Calculated properties

- a-Ga₂O₃, Ga atom (with a share of the trapped electrons; neighbours O at 1.83, 1.87 and 1.97 Å; nearest metal Ga at 2.52 Å; 1.8 Å from the defect) at an O vacancy (charge 0; the missing O was bonded to 3 Ga; nearest metals Ga at 1.4 Å, Ga at 1.8 Å, Ga at 2.2 Å, Ga at 2.8 Å and Ga at 3.0 Å): HSE06 ΔSCF on r2SCAN geometries (remark: not checked against measurements; a learned potential made the glass) core-level Ga 2p binding-energy shift (relative to its element's mean in the defect-free film) -0.49 eV